Computed values

At the rev-vdW-DF2 level, the reaction AlBr* → Al* + Br* on Al-terminated D023-ZrAl3(110) shows a transition-state Al–Br bond length for the bond being broken of 2.96 Å, a ν‡ (magnitude of the imaginary frequency, fixed slab) of 33 cm-1, a transition-state net Bader charge of the adsorbate of -0.60 e and a zero-point vibrational energy correction to the forward reaction barrier of -0.01 eV.